Computed values

Calculations on vacancy-mediated migration of Re in VN in P-6m2 (on V's site, paired with a vacancy of V) with PBEsol on r2SCAN geometries (remark: not checked against measurements) yield a solute–vacancy binding enthalpy at 0 K (positive when the pair is bound) of 0.51 eV.
With ωB97M-V//r2SCAN+rVV10, we obtain for PH3 adsorbed on bare monoclinic WO3(001) (coverage 0.92 per nm², intact) (remark: not checked against measurements) an adsorption energy E_ads (negative = exothermic) of -0.83 eV.
With HSE06, we obtain for Mg on Si's site next to a vacancy of Si in 4H-SiC in P63mc (on the quasi-cubic site of Si and the quasi-cubic site of Si, net spin 1 μB at charge -1 and 2 μB at charge -2, in a metastable form at charge -2) (remark: the same atoms are lower as another defect; may be a broken-symmetry spin state; the spin is unsure; the pair isn't bound at some charges) an offset ΔQ of the potential energy curve minima for charge states -1 and -2 of 1.25 amu^½ Å and a largest atom displacement on changing charge state, -1/-2 of 0.19 angstrom.
With HSE06 on r2SCAN geometries, we obtain for an O atom (bonded to 1 In and 3 Zn; 2.88 Å from the defect) at an O vacancy (charge +2; the missing O was bonded to 1 In and 3 Zn; nearest metals Zn at 2.3 Å, In at 2.3 Å, Zn at 2.6 Å, Zn at 2.7 Å and Zn at 2.7 Å) in amorphous In-Zn mixed oxide with a molar In-to-Zn ratio of 1:3 (remark: such values missed their lab check; a learned potential made the glass) a ¹⁷O C_Q of 1.89 MHz.
With HSE06, we obtain for substitutional Ce on the Y site (Ce_Y) in yttrium aluminum garnet (Al5Y3O12) (remark: not checked against measurements) a zero-phonon line for electron capture in charge state +1 of 3.22 eV, a Franck–Condon shift for electron capture at charge +1 of 1.12 eV, an average phonon energy ⟨ħω⟩ for electron trapping at a defect of charge +1 of 79 meV, a lower bound on the Huang–Rhys factor S for electron capture in charge state +1 of 14.3, a classical electron capture barrier for charge state +1 of 0.98 eV and a photoluminescence peak energy for radiative recombination of a conduction-band electron with the defect in charge state +1 of 2.10 eV.
Calculations on the aqueous cleavage of the Si-O bond of Si(OH)F2-OSiH3 (a cluster model of SiO2) by water (4 further explicit waters, in pure water, associative path) with LC-ωPBE-D3(BJ)/SMD//B3LYP-D4 (remark: this method missed its lab check) yield a Gibbs free energy change for forming the third intermediate (adduct) from the isolated reactants at 25 °C of 40.6 kJ/mol and a Gibbs free energy of the product complex relative to the separated reactants at 25 °C of 20.6 kJ/mol.
Calculations on a 3-atom Sb cluster on bare wurtzite ZnO(10-10) (unreacted with the surface) with rev-vdW-DF2 (remark: the same calculation in r2SCAN+rVV10 missed its lab check) yield a ΔE(upright or heaped − flat-lying) of 0.94 eV.
With r2SCAN+rVV10, we obtain for the reaction N-Zr(NEtMe)3* + N2H4 → N-Zr(NEtMe)2(NHNH2)* + HNEtMe (co-reactant's ligand exchange; following N-H* + Zr(NEtMe)4 → N-Zr(NEtMe)3* + HNEtMe; the grafted Zr is bonded to one NH and one NH2 of the surface) on NH2/NH-terminated β-Si3N4(0001) (6.0 and 6.0 nm⁻², respectively) (1.50 nm² cell) (remark: this method missed its lab check on barriers) an energy barrier relative to the adsorbed reactants of 1.21 eV, a transition-state energy relative to the separated reactants of 0.35 eV and a reverse barrier height measured from the adsorbed product state of 0.24 eV.
With LDA, we obtain for (Sr, Si) co-doped layered hexagonal AlN with 4.17% Sr and 4.17% Si on the cation sites, layers held flat (stress-free, one quasi-random Al44Sr2Si2N48 cell) (remark: not checked against measurements) an a-axis lattice constant of 3.307 angstrom and a c-axis lattice parameter of 4.166 angstrom.
Calculations on the reaction Ga-O + HF → Ga-F + H-O of one molecule with one Ga-O bond in Ga2O3 in the amorphous state (at one 1.9 Å bond picked as typical, with the attacked Ga bonded to 4 O, and the leaving O to 3 Ga at angles of 101° and 137° to the bond) with r2SCAN+rVV10 (remark: this method missed its lab check on reaction energies; a learned potential made the glass; other bonds change too; the search is unsure in glasses with a metal; the molecule falls apart with no barrier; includes a lasting rearrangement of the glass) yield a net reaction energy E_rxn (reference: molecule in vacuum and empty glass matrix, negative values favorable) of -0.33 eV.
Calculations on the band of the rock of CH3 bonded to N (mixed with the antisymmetric N-C stretch of CH3 bonded to N; the 3rd highest in wavenumber of 3 such; one mode per cell) at the reacting site after the step Hf(NMe2)4 → Hf(NMe2)3* + NMe2* on Ru(0001) surface with a (2×2) overlayer of O in hcp hollows at 0.25 ML coverage (1.0 nm² cell) with r2SCAN+rVV10 (remark: not checked against measurements; the product may have lower forms) yield an IR band intensity per simulation cell (electric field along the surface normal) of 0.0 km/mol.
Calculations on a Zn atom (bonded to 5 O; 3.54 Å from the defect) at interstitial H (charge -1; as a hydroxyl; nearest metals In at 2.6 Å, In at 2.7 Å, In at 2.7 Å, In at 2.7 Å and In at 2.7 Å) in a-InGaZnO (In:Ga:Zn = 4:1:1) with r²SCAN (remark: such values missed their lab check; a learned potential made the glass; the structure isn't a minimum in HSE06; it may ionize in a larger cell; metals trap two of the electrons, and in HSE06 such forms are almost never as stable as charge +1) yield a zinc-67 quadrupolar coupling C_Q of -19.0 MHz and an EFG asymmetry parameter η of 0.52.
Calculations on C on Ge's site next to S on Ge's site in diamond-cubic Ge in Fd-3m (net spin 1 μB at charge +1 and 0 μB at charge 0) with r2SCAN + one-dimensional multiphonon theory with HSE06 coupling (remark: other routes probably dominate; such values missed their lab check badly, and real capture can be far faster) yield a σn (direct multiphonon, 300 K, q = +1) of 4.9e-17 cm².
With LAK on r2SCAN geometries, we obtain for an In atom (bonded to 5 O at 2.05 to 2.16 Å) in amorphous In-Ga-Zn oxide (In:Ga:Zn = 2:1:1) (defect-free, quenched sample 8) (remark: such values missed their lab check, which had only other elements; a learned potential made the glass) an indium-115 quadrupolar coupling C_Q of 201 MHz.
With PBE0-D3(BJ)/SMD//B3LYP-D4 with no outer waters, we obtain for the aqueous conversion of [Cu(C4H4O4)(H2O)]⁻ (distorted T-shaped, singlet, ligand bound by 2 carboxyl O) to [Cu(C4H5O4)(OH)]⁻ (linear, singlet, ligand bound by 1 carboxyl O, protonated at carboxyl O) (balanced by liquid water; ligand, in any protonation state: succinate) (remark: not checked against measurements) a standard Gibbs energy difference (products − reactants) at 25 °C of -2.8 kJ/mol.
With PBEsol on rescaled r2SCAN geometries, we obtain for a free-standing [111] nanowire (d = 0.62 nm) of ZrN in Fm-3m (20 atoms per repeat, as Zr10N10) a maximum atomic magnetic moment of 0.33 μB, an algebraically smallest magnetic moment on any atom (largest moment defined as positive) of -0.01 μB and a net magnetic moment per 20-atom cell (sum of atomic moments) of 2.23 μB.
With RPBE on rescaled rev-vdW-DF2 geometries, we obtain for H in place of one Ir atom 4.6 Å below the stepped Ir(211) surface (H sits at the side of the vacancy, whose formation is included) (remark: the same calculation in rev-vdW-DF2 missed its lab check on pure metals) a ΔE_sub for H replacing Ir, gas-phase ½ H2 and solid Ir references of 1.91 eV.
With HISS, we obtain for N_O near the a-Al2O3/a-In3GaZn2O8 interface (2.4 Å into the amorphous In3GaZn2O8 from interface 1, at a site bonded to 2 Ga + 1 Zn, Fermi level at the VBM of amorphous In3GaZn2O8, against N2 molecules and O2 molecules) (remark: one site in one model; includes a wider rearrangement of the stack; not converged with the cell's size; not checked against measurements) a defect formation energy E_f for q = +3 of -1.70 eV and a defect formation energy E_f for q = +1 of 2.91 eV.
Calculations on an O atom (in C6H16O4V; bonded to C and V; accepting an H bond from O; one of 2 alike) of the adsorbed product of the step O-VO(OiPr)2* + H2O → O-V(OH)2(OiPr)2* (earlier: VO(OiPr)3 binds at O-H and loses OiPr as iPrOH) on α-cristobalite SiO2(101) with 4.9 Q³ silanols/nm² (coverage 0.61 per nm²) with r2SCAN+rVV10 (remark: the product may have lower forms) yield a length of the O–C bond of 1.45 angstrom, a length of the O–V bond of 1.77 angstrom, a H···A distance as acceptor A in O–H···A of 1.79 angstrom and a height relative to the topmost heavy atom of the surface before adsorption of 1.4 angstrom.
With rev-vdW-DF2, we obtain for *CH3CH2CH3 → *CH3CHCH3 + *H over W(110) (remark: this method missed its lab check) an activation energy from the adsorbed reactant of 0.61 eV and a saddle-point energy with respect to the gaseous reactant of 0.23 eV.
Calculations on cleavage through a sheet of S on N sites in the (10-10) plane of TaN in P-6m2 (WC-type structure, 2.95 S per nm² or 1 per 4 primitive cells of the plane, neutral cell, cut between atomic planes 1.70 Å apart, with N outermost on one side and Ta on the other) with PBEsol on rescaled r2SCAN geometries (remark: not checked against measurements; may be of another magnetic state) yield a change in rigid work of separation per S atom relative to the pure crystal of -2.44 eV, an ideal cleavage strength (rigid separation, estimated at the opening where the r2SCAN stress peaks) of 58.4 GPa and a relative change in peak traction compared with the pure crystal, estimated at the r2SCAN peak opening of -7.2 %.
Calculations on an O atom (bonded to 3 Ga; 2.83 Å from the defect) at an O vacancy with one H 2.8 Å away (charge -1; as H on metal; the missing O was bonded to 3 Ga; the metals nearest to the vacant site are Ga at 1.5 Å, Ga at 1.7 Å, Ga at 2.2 Å, Ga at 3.2 Å and Ga at 3.3 Å) in amorphous In-Ga oxide (In:Ga = 1:5) with r²SCAN (remark: such values missed their lab check; a learned potential made the glass; metals trap two of the electrons, and in HSE06 such forms are almost never as stable as charge +1) yield a ¹⁷O C_Q of 5.24 MHz and an EFG asymmetry parameter η of 0.64.
With r2SCAN ΔSCF on r2SCAN+rVV10 geometries, we obtain for a surface In atom (bonded to 3 As, and to O of the adsorbate; 0.3 Å below the adsorbate-free surface's top heavy atom) beside the adsorbed product of the step MeOH → OMe* + H* (MeOH dissociates at a bond to H) on bare (110) face of InAs (coverage 0.64 per nm²) (remark: its lab check passed, but had no case like this; its calibration, in a metal, may not carry over; the product may have lower forms) a BE(In 3d5/2) relative to E_vac of the surface prior to adsorption (single-line experimental calibration) of 448.77 eV.
With detailed balance with unit sticking on optB88-vdW//rev-vdW-DF2, we obtain for Hf(CH3O)(MeCp)2(CH3) adsorbed on Hf/N-terminated HfN(100) (remark: the same calculation in rev-vdW-DF2 missed its lab check on binding energies) a log₁₀ of the desorption rate coefficient in s⁻¹ at 200 °C of -7.1, a log₁₀ of the desorption rate coefficient in s⁻¹ at 300 °C of -2.5 and a log₁₀ of the desorption rate coefficient in s⁻¹ at 400 °C of 0.8.